Calculated properties

CaCN2 (space group R-3m), (11-20) surface, 3.7 Å film
functional: MACE-MPA-0 (machine-learned potential)
surface formation energy: 0.6 J m⁻²

cadmium(II) telluride (CdTe), (110) surface plane, film 7.0 angstroms in thickness
functional: revPBE+D3(BJ)
remark: doubtful: it includes the strain energy of another functional's geometry
surface formation energy: 0.4 J m⁻²

rock-salt PbSe (space group Fm-3m), (001) surface, 12.2 Å film
functional: DFT-LDA
remark: doubtful: it includes the strain energy of another functional's geometry
surface formation energy: 0.3 J m⁻²

M'-type lutetium orthotantalate, (010) surface plane, film 5.4 angstroms in thickness
functional: DFT (PBEsol)
surface formation energy: 0.7 J m⁻²

Hg4S2SeTe (space group Cm, No. 8), (010) surface plane, film 6.5 angstroms in thickness
functional: DFT-LDA
remark: doubtful: it includes the strain energy of another functional's geometry
surface formation energy: 0.4 J m⁻²

TiCoNiSi6 (space group I4mm, No. 107), (100) surface plane, film 5.5 angstroms in thickness
functional: r2SCAN+rVV10
remark: doubtful: it includes the strain energy of another functional's geometry
surface formation energy: 1.8 J m⁻²

C54 titanium disilicide (space group Fddd, No. 70), (010) surface plane, film 10.3 angstroms in thickness
functional: SevenNet-0 (machine-learned potential)
surface formation energy: 1.4 J m⁻²

TaTiO4 (space group Cmmm, No. 65), (010) surface plane, film 10.2 angstroms in thickness
functional: DFT (PBE)
surface formation energy: 0.4 J m⁻²

Ga2Al3P4As (space group Cm, No. 8), (010) surface plane, film 3.9 angstroms in thickness
functional: DFT (PBEsol)
surface formation energy: 0.7 J m⁻²

Na4MgTe2Cl2 (space group I4/mmm, No. 139), (100) surface plane, film 11.8 angstroms in thickness
functional: PET-OMat-S+D3(BJ) (machine-learned potential)
surface formation energy: 0.3 J m⁻²

CaLaCu4Ge4 (space group C2/m, No. 12), (010) surface plane, film 4.2 angstroms in thickness
functional: DFT (PBE)
surface formation energy: 1.1 J m⁻²

elemental rhodium (Rh), (111) surface plane, film 4.4 angstroms in thickness
functional: WC
remark: doubtful: it includes the strain energy of another functional's geometry
surface formation energy: 2.4 J m⁻²

Ti2PBr (space group P-6m2), (11-20) surface, 6.7 Å film
functional: DFT (PBE)
surface formation energy: 1.1 J m⁻²

HfW5N6 (space group P-31m), (10-10) surface, 8.6 Å film
functional: SevenNet-l3i5 (machine-learned potential)
surface formation energy: 2.0 J m⁻²

WMo (space group Cmmm), (010) surface, 18.0 Å film
functional: EAM (force field)
surface formation energy: 2.4 J m⁻²

CrGeTe2 (space group Pnnm), (001) surface, 4.0 Å film
functional: DFT-LDA
surface formation energy: 0.4 J m⁻²

m-lanthanum orthoniobate, (010) surface plane, film 5.7 angstroms in thickness
functional: DFT (PBEsol)
surface formation energy: 1.0 J m⁻²

MgCd3 (space group Pm-3m), (111) surface, 7.7 Å film
functional: DFT (PBE)
surface formation energy: 0.4 J m⁻²

Cd3Hg2S4Se (space group R3m, No. 160), (11-20) surface plane, film 4.2 angstroms in thickness
functional: PBEsol+D3
remark: doubtful: it includes the strain energy of another functional's geometry
surface formation energy: 0.5 J m⁻²

wurtzite aluminium antimonide (space group P6_3mc, No. 186), (11-20) surface plane, film 10.9 angstroms in thickness
functional: r2SCAN meta-GGA
remark: doubtful: it includes the strain energy of another functional's geometry
surface formation energy: 0.6 J m⁻²

Al2PSb (space group Cm), (010) surface, 8.3 Å film
functional: DFT (PBE)
surface formation energy: 0.6 J m⁻²

α-CsCl (space group Pm-3m), (110) surface, 11.5 Å film
functional: r2SCAN meta-GGA
remark: doubtful: it includes the strain energy of another functional's geometry
surface formation energy: 0.2 J m⁻²

bismuth antimonide (BiSb) (space group P2_1/m, No. 11), (010) surface plane, film 9.0 angstroms in thickness
functional: PET-MAD-S 1.6 (machine-learned potential)
surface formation energy: 0.4 J m⁻²

α-cristobalite germanium(IV) oxide (space group P4_12_12, No. 92), (001) surface plane, film 5.4 angstroms in thickness
functional: PET-MAD-S 1.6 (machine-learned potential)
surface formation energy: 1.7 J m⁻²

t-hafnium(IV) oxide, (100) surface plane, film 10.8 angstroms in thickness
functional: MACE-MPA-0 (machine-learned potential)
surface formation energy: 1.0 J m⁻²

WN (space group P63mc), (10-10) surface, 7.5 Å film
functional: DFT (PBEsol)
remark: doubtful: the cells may differ in a second way, such as a distortion that only some of them made, so their differences needn't come from the stated change
surface formation energy: 1.6 J m⁻²

RuCu2Al6 (space group P-3m1, No. 164), (10-10) surface plane, film 14.1 angstroms in thickness
functional: DFT (PBE)
surface formation energy: 1.5 J m⁻²

GaAl3Sb4 (space group R3m), (11-20) surface, 4.4 Å film
functional: DFT (PBE)
surface formation energy: 0.4 J m⁻²

galena (lead monosulfide) (space group Fm-3m, No. 225), (110) surface plane, film 8.5 angstroms in thickness
functional: PET-MAD-S 1.6 (machine-learned potential)
surface formation energy: 0.3 J m⁻²

chalcopyrite CdSnAs2 (space group I-42d), (110) surface, 6.5 Å film
functional: DFT (PBEsol)
surface formation energy: 0.6 J m⁻²

Ag2CuSn (space group Pmn2_1, No. 31), (100) surface plane, film 9.2 angstroms in thickness
functional: DFT (PBE)
remark: doubtful: it includes the strain energy of another functional's geometry
surface formation energy: 0.6 J m⁻²

Ni2CuSn (space group Ama2), (100) surface, 8.5 Å film
functional: DFT (PBEsol)
surface formation energy: 1.4 J m⁻²